Simulation summary

Calculations on B on Si's site next to S on O's site in alpha-quartz SiO2 (space group P3221) (charge 0, spin 1/2, about C1 symmetry, nucleus: O with 2 Si at 1.61 to 1.62 Å, 2.93 Å from the atom with the most spin) with r2SCAN on HSE06 geometries yield a quadrupole coupling eQVzz/h of ¹⁷O of -4.72 MHz and a net spin on the atom (in its Voronoi cell) of 0.034 electrons.
With r2SCAN on HSE06 geometries, we obtain for a substitutional S impurity at the O site adjacent to a substitutional Sc impurity at the Hf site (S_O–Sc_Hf) in baddeleyite-type hafnium oxide (charge 0, spin 1/2, on the O site with 3 Hf at a mean 2.08 Å, about C1 symmetry, nucleus: O with 3 Hf at 2.07 to 2.13 Å, 2.62 Å from the atom with the most spin) (remark: this charge is never the stable one) a quadrupole coupling eQVzz/h of ¹⁷O of -1.22 MHz and a net spin on the atom (in its Voronoi cell) of 0.026 electrons.
Calculations on a substitutional Ca impurity at the Al site adjacent to a substitutional Hf impurity at the Al site (Ca_Al–Hf_Al) in alpha-alumina (charge -1, spin 1/2, about C3 symmetry, nucleus: O with 2 Al at 1.81 to 1.82 Å, 1 Hf at 2.13 Å and 1 Ca at 2.29 Å, 2.13 Å from the atom with the most spin, mean of 3 alike) with r2SCAN on HSE06 geometries yield a quadrupole coupling eQVzz/h of ¹⁷O of -3.31 MHz and a net spin on the atom (in its Voronoi cell) of 0.035 electrons.
Calculations on a substitutional Sb impurity at the Ga site (Sb_Ga) in monoclinic gallium oxide (charge +1, spin 1/2, on the Ga site with 6 O at a mean 2.00 Å, about Cs symmetry, nucleus: O with 3 Ga at 1.89 to 2.12 Å and 1 Sb at 2.17 Å, 2.17 Å from the atom with the most spin, mean of 2 alike) with r2SCAN on HSE06 geometries (remark: this charge is never the stable one) yield a quadrupole coupling eQVzz/h of ¹⁷O of -2.11 MHz and a net spin on the atom (in its Voronoi cell) of 0.084 electrons.
With r2SCAN on HSE06 geometries, we obtain for a substitutional Sc impurity at the Hf site adjacent to a substitutional Sr impurity at the Hf site (Sc_Hf–Sr_Hf) in ordered Hf0.5Zr0.5O2 (space group Pc, No. 7) (polar orthorhombic phase, Hf and Zr in alternate (001) planes, charge 0, spin 1/2, about C1 symmetry, nucleus: O with 1 O at 2.08 Å, 2 Zr at 2.19 to 2.32 Å and 2 Hf at 2.20 to 2.25 Å, 2.08 Å from the atom with the most spin) (remark: a lower, rearranged state exists) a quadrupole coupling eQVzz/h of ¹⁷O of -5.13 MHz and a net spin on the atom (in its Voronoi cell) of 0.343 electrons.
With r2SCAN on HSE06 geometries, we obtain for a substitutional B impurity at the Al site adjacent to a substitutional O impurity at the N site (B_Al–O_N) in wurtzite aluminum nitride (space group P63mc, No. 186) (charge 0, spin 1/2, about Cs symmetry, nucleus: O with 3 Al at 1.82 to 1.83 Å, part of the defect, 2.96 Å from the atom with the most spin) a quadrupole coupling eQVzz/h of ¹⁷O of 3.17 MHz and a net spin on the atom (in its Voronoi cell) of 0.002 electrons.
With r2SCAN on HSE06 geometries, we obtain for a substitutional Hg impurity at the Ti site (Hg_Ti) in tetragonal strontium titanate (space group I4/mcm, No. 140) (charge -1, spin 1/2, about C1 symmetry, nucleus: O with 1 Ti at 1.76 Å, 1 Hg at 2.26 Å and 3 Sr at 2.48 to 2.88 Å, 2.26 Å from the atom with the most spin) (remark: this charge is never the stable one; some of the distortion may be the host's own) a quadrupole coupling eQVzz/h of ¹⁷O of 1.01 MHz and a net spin on the atom (in its Voronoi cell) of -0.005 electrons.
With r2SCAN on HSE06 geometries, we obtain for Li on Zn's site next to interstitial F in InGaZnO4 (space group P2/m) (Ga and Zn ordered in rows, charge +1, spin 3/2, about C1 symmetry, nucleus: O with 1 Ga at 1.89 Å and 2 Zn at 2.00 to 2.02 Å, 5.77 Å from the atom with the most spin) a quadrupole coupling eQVzz/h of ¹⁷O of -6.03 MHz and a net spin on the atom (in its Voronoi cell) of 0.448 electrons.
Calculations on a substitutional Ga impurity at the Zr site (Ga_Zr) in monoclinic zirconia (space group P21/c, No. 14) (charge 0, spin 1/2, about C1 symmetry, nucleus: O with 3 Zr at 2.05 to 2.20 Å, 2.73 Å from the atom with the most spin) with PBEsol on HSE06 geometries (remark: a lower, rearranged state exists; the sign means little, as η is near 1) yield a quadrupole coupling eQVzz/h of ¹⁷O of -1.40 MHz.
With r2SCAN on HSE06 geometries, we obtain for a substitutional Si impurity at the Y site adjacent to an Y monovacancy (Si_Y–V_Y) in cubic yttrium oxide (charge -1, spin 1/2, on the Y site with 6 O at a mean 2.28 Å and the Y site with 6 O at a mean 2.28 Å, about C1 symmetry, nucleus: O with 1 Si at 1.68 Å and 3 Y at 2.53 to 2.87 Å, 2.72 Å from the atom with the most spin) (remark: this charge is never the stable one) a quadrupole coupling eQVzz/h of ¹⁷O of -3.75 MHz and a net spin on the atom (in its Voronoi cell) of 0.070 electrons.
With DFT-HSE06, we obtain for La on Hf's site next to La on Hf's site in HfSiO4 (space group I41/amd) (charge -1, spin 1/2, about C2h symmetry, nucleus: O with 1 Si at 1.61 Å and 2 La at 2.33 to 2.38 Å, with the most spin, mean of 2 alike) (remark: the sign means little, as η is near 1) a quadrupole coupling eQVzz/h of ¹⁷O of -4.41 MHz and a field-gradient asymmetry η of 0.94.
Calculations on Zn on La's site in hexagonal La2O3 (space group P-3m1) (charge 0, spin 1/2, about Cs symmetry, nucleus: O with 5 La at 2.70 to 2.80 Å and 3 O at 2.97 to 3.11 Å, with the most spin) with r2SCAN on HSE06 geometries (remark: a lower, rearranged state exists) yield a quadrupole coupling eQVzz/h of ¹⁷O of -14.1 MHz and a net spin on the atom (in its Voronoi cell) of 0.792 electrons.